{"formula": "ThNF", "sg": "R-3m", "case": "(0001) surface", "xc": "band alignment in G0W0 (on r2SCAN's bands)", "IP (G0W0, most stable surface) [eV]": 4.92, "electron affinity χ at the G_0W_0 level [eV]": 1.10}
{"formula": "defect chalcopyrite zinc aluminum selenide", "case": "(100) slab", "xc": "band alignment in G0W0 (on r2SCAN's bands)", "IP (G0W0, most stable surface) [eV]": 8.17, "electron affinity χ at the G_0W_0 level [eV]": 4.19}
{"formula": "lucabindiite (KAs4O6Cl)", "case": "(0001) slab", "xc": "band alignment in G0W0 (on r2SCAN's bands)", "IP (G0W0, most stable surface) [eV]": 7.87, "electron affinity χ at the G_0W_0 level [eV]": 2.11}
{"formula": "RbAs4O6I", "sg": "P6/mmm", "case": "(0001) slab", "xc": "band alignment in G0W0 (on r2SCAN's bands)", "IP (G0W0, most stable surface) [eV]": 7.34, "electron affinity χ at the G_0W_0 level [eV]": 2.78}
{"formula": "LiSb3O8", "sg": "Cmmm", "case": "(100) slab", "xc": "band alignment in G0W0 (on r2SCAN's bands)", "IP (G0W0, most stable surface) [eV]": 9.43, "electron affinity χ at the G_0W_0 level [eV]": 6.06}
{"formula": "tetragonal PbTiO3", "sg": "P4mm", "case": "(100) surface", "xc": "band alignment in G0W0 (on r2SCAN's bands)", "IP (G0W0, most stable surface) [eV]": 6.11, "electron affinity χ at the G_0W_0 level [eV]": 2.75, "observed": "PbTiO3 (P4mm): ionisation energy = 6.9 eV (valence band maximum relative to vacuum)"}
{"formula": "SrTl2F4", "sg": "I4/mmm", "case": "(001) slab", "xc": "band alignment in G0W0 (on r2SCAN's bands)", "IP (G0W0, most stable surface) [eV]": 6.92, "electron affinity χ at the G_0W_0 level [eV]": 1.56}
{"formula": "MgTeO4", "sg": "Cmmm", "case": "(010) surface", "xc": "band alignment in G0W0 (on r2SCAN's bands)", "IP (G0W0, most stable surface) [eV]": 9.26, "electron affinity χ at the G_0W_0 level [eV]": 5.63}